{"formula": "4H-SiC", "sg": "P6₃mc, #186", "case": "rhodium incorporated on the silicon sublattice, polytype 4H, site Si_h, q = +1, N_def = 1E20 cm^-3, carrier scattering excluded, direction-averaged", "xc": "PBEsol (partly with r²SCAN force constants) + T-matrix and Boltzmann transport", "remark": "the same calculation in r2SCAN missed its lab check on dopants that give free carriers; the defect's scattering is probably a little low; from a small supercell, whose images affect the defect strongly", "lattice thermal conductivity reduction at room temperature [%]": 62, "excess thermal resistivity at room temperature [m K/kW]": 3.8}
{"formula": "decomposition of chemisorbed or physisorbed HCO to surface-bound CH and O on N/Ti-terminated TiN(100)", "xc": "RPBE//rev-vdW-DF2", "remark": "not checked against measurements", "reaction energy with each species adsorbed separately [eV]": -0.22}
{"formula": "a-InGaZnO (In:Ga:Zn = 1:1:4)", "case": "O atom (neighbours Zn at 1.94 Å (which has 4 O), In at 2.07 Å (5 O), In at 2.11 Å (5 O); 2.54 Å from the defect) at interstitial H (charge -1; as H on metal; nearest metals Ga at 1.6 Å, In at 2.2 Å, Zn at 2.5 Å, In at 3.4 Å and Ga at 3.5 Å)", "xc": "LAK on r²SCAN geometries", "remark": "such values missed their lab check; a learned potential made the glass; usually not the lowest form at this charge; includes a lasting rearrangement of the glass", "¹⁷O quadrupole coupling C_Q (eQV_zz/h) [MHz]": 3.50, "EFG asymmetry parameter η": 0.67}
{"formula": "amorphous SiO₂ dried to 1.4 free OH per nm², with strained Si atoms exposed", "case": "reaction Si3H8 → SiH(SiH3)2* + H* (opening one of the surface's Si-O bonds), cell footprint 1.45 nm²", "xc": "ωB97M-V//r²SCAN+rVV10", "remark": "r2SCAN+rVV10 missed its lab check on barriers; one patch of a glass that a learned potential made; the slab has a lower form", "activation barrier relative to the adsorbed state [eV]": 0.55, "energy of the transition state with respect to the separated reactants [eV]": -0.12}
{"formula": "a-SiC:H (42 at.% H, Si₄₀C₄₄H₆₀)", "case": "one CO2 molecule, at the bottleneck of one simulation cell, centered 1.55 Å from the nearest atom of the unperturbed glass, shortest guest–host contact O···H 1.92 Å", "xc": "r²SCAN+rVV10", "remark": "the glass is a bond-switching model; for the intact gas, which may also react with the glass", "hop distance over the barrier [Å]": 2.5, "maximum displacement of any glass atom between the initial and final states of the hop [Å]": 0.6, "Em of that single hop from its higher-energy site (coarser settings) [eV]": 0.29, "hopping barrier for that one jump from its deeper minimum, using coarser settings [eV]": 1.69}
{"formula": "monoclinic HfO₂", "case": "arsenic incorporated on the oxygen sublattice, charge +2, spin 1/2, on the O site with 3 Hf at a mean 2.08 Å, about C1 symmetry, nucleus: O with 1 As at 1.91 Å and 3 Hf at 2.19 to 2.21 Å, 1.91 Å from the atom with the most spin", "xc": "PBEsol on HSE06 geometries", "remark": "this charge is never the stable one", "¹⁷O hyperfine coupling (Axx + Ayy + Azz)/3 [MHz]": -18.9, "b(¹⁷O) in A∥ = a + 2b [MHz]": -9.62, "eQV_zz/h at the ¹⁷O nucleus [MHz]": -4.13, "atomic spin population (Voronoi partitioning) [electrons]": 0.062}
{"formula": "the gas-phase dissociative electron attachment e⁻ + V(NEtMe)3 → V(NEtMe)2⁻ + NEtMe", "xc": "r²SCAN-D4//ωB97X-D3(BJ)", "remark": "not checked against measurements", "Eth (thermochemical, 0 K) [eV]": 2.71}
{"formula": "unsupported 6-cation-layer ZrO₂ (010) slab cleaved from the monoclinic P21/c phase", "case": "H₂O adsorbed on both faces, 2 per 27 Å² on each", "xc": "r²SCAN+rVV10", "remark": "not checked against measurements; sensitive to the arrangement of H; the k-mesh can miss a band edge", "χ (from bulk CBM, face with higher E_vac) [eV]": 1.92, "bulk-based EA of the surface with the lower E_vac [eV]": 1.37}
{"formula": "the reaction CH3NH2* → CH3* + NH2* on Ni-terminated δ-Ni2Si(100) (axes b < a < c)", "xc": "harmonic transition-state theory on rev-vdW-DF2", "remark": "this method missed its lab check on barriers", "lg(k_fwd/s⁻¹) at 200 °C": -6.0, "lg(k_fwd/s⁻¹) at 300 °C": -2.7, "lg(k_fwd/s⁻¹) at 400 °C": -0.3, "common logarithm of the rate constant of the back reaction in s⁻¹ per site, at 300 °C and unit coverages": -3.8, "log₁₀ of the surface reaction probability per collision from the gas phase at 300 °C": -7.2}
{"formula": "P63mc ZnO containing 2.6×10²¹ cm⁻³ of Sc_Zn substitutional defects (6.25% of Zn sites)", "case": "periodic dopants in charge state q = 0, undoped lattice parameters from r2SCAN, w/o SOC", "xc": "TASK on r²SCAN geometries", "remark": "the same calculation in HSE06 missed its lab check", "BM shift (undoped host, RBA, same electron density n) [eV]": 1.948, "m*_opt (undoped host, rigid bands, same electron concentration) [m_e]": 0.559, "unscreened ħω_p (undoped host, rigid bands, same electron concentration) [eV]": 2.55}
{"formula": "amorphous InGaZnO4", "case": "O atom (bonded to 2 Ga and 1 Zn; 3.03 Å from the defect) at an O vacancy holding one H (charge -1; as H on metal; the missing O was bonded to 1 In, 1 Ga and 1 Zn; nearest metals In at 1.6 Å, Ga at 1.7 Å, Zn at 2.5 Å, Zn at 2.7 Å and Ga at 3.7 Å)", "xc": "DFT-r2SCAN", "remark": "not checked against measurements; a learned potential made the glass; metals trap two of the electrons, and in HSE06 such forms are almost never as stable as charge +1; without the cell's charged background, about 0.2 eV higher per unit of positive charge; with the core hole its sign may differ", "initial-state contribution to the O 1s binding energy shift from the average over O atoms in the defect-free film [eV]": -0.09, "change in the atom's initial-state O 1s binding energy on introducing the defect [eV]": -0.08}
{"formula": "gaseous Rh(CH2CHCH2)(CO)2", "case": "partial pressure 10 Pa in 100 Pa of N₂", "xc": "unimolecular rate theory on PBE0-D3(BJ)", "remark": "the same calculation in ωB97M-V missed its lab check on main-group rates", "log k upper limit (base 10, k in s⁻¹) for total one-step unimolecular decomposition at 100 °C": -9.7, "log k upper limit (base 10, k in s⁻¹) for total one-step unimolecular decomposition at 200 °C": -3.8, "log k upper limit (base 10, k in s⁻¹) for total one-step unimolecular decomposition at 300 °C": 0.0, "log k upper limit (base 10, k in s⁻¹) for total one-step unimolecular decomposition at 400 °C": 2.5, "conservative (lower-bound) decomposition temperature, total one-step unimolecular rate of 0.01 s⁻¹ [°C]": 245}
{"formula": "gaseous Rh(chd)⁺", "case": "singlet, cation of: (1,3-cyclohexadiene)rhodium", "xc": "ωB97X-D3(BJ)", "q_Hirshfeld(Rh) [e]": 0.55, "Hirshfeld charge on the 1,3-cyclohexadiene ligand [e]": 0.45}
{"formula": "subsurface interstitial H under the Cu(110) surface", "case": "1.8 H atoms/nm², most stable site up to 2.15 Å deep", "xc": "BEEF-vdW on rescaled rev-vdW-DF2 geometries", "remark": "the same calculation in rev-vdW-DF2 missed its lab check on pure metals", "E_abs(H) vs. ½ H₂(g) (exothermic if < 0) [eV]": 0.62, "energy relative to adsorbed H [eV]": 0.51}
{"formula": "Ru(0001), with a quarter layer of O in hcp hollows (2×2)", "case": "surface Ru atom (bonded to 9 Ru, and to Br of the adsorbate; 1.2 Å below the adsorbate-free surface's top heavy atom) beside intact adsorbed HBr, coverage 0.99 per nm²", "xc": "PBEsol ΔSCF on r²SCAN+rVV10 geometries", "remark": "at best metastable, as a reacted form is lower", "Ru 3d5/2 core-level binding energy (CLBE, Fermi-level reference, aligned to one measured peak) [eV]": 279.66, "Ru 3d5/2 chemical shift referenced to the substrate's own Ru 3d5/2 line [eV]": -0.34}
{"formula": "MoOF* on Mo(111)", "xc": "rev-vdW-DF2", "shortest bond between an Mo atom of the adsorbate and an Mo atom of the surface [Å]": 2.52, "closest F(ads)–Mo(surf) contact [Å]": 2.15, "closest O(ads)–Mo(surf) contact [Å]": 2.07, "r(Mo–F) within the adsorbate [Å]": 2.05, "r(Mo–O) within the adsorbate [Å]": 1.95}